Task: estimate the HSE06 result for a sheet of Ge4Te3Se (remark: doubtful: it includes the strain energy of another functional's geometry).
Answer: energy of mixing from GeSe and GeTe as such sheets 4.177 meV/atom